rhombohedral ordered InP₀.₇₅As₀.₂₅ in R3m, point defect As_In[0] (site 2 of 4), under +1% of biaxial strain in the (0001) plane ({111} on the underlying cubic axes), 32-atom cell, from the pure elements
functional: vdW-DF-C09
remark: doubtful: it includes the strain energy of another functional's geometry
defect formation enthalpy ΔH_f: 1.75 eV